Computed values

When the Au-Co-Sn compound AuCoSn2 in P3m1 (under biaxial strain of +1.5% in the (0001) plane, other dimensions fixed) is calculated with DFT-r2SCAN, the mean distance to the nearest neighbour is 2.614 Å, the shortest distance from Co to its first shell of neighbours is 2.387 Å and the longest distance from Co to its first shell of neighbours is 2.694 Å.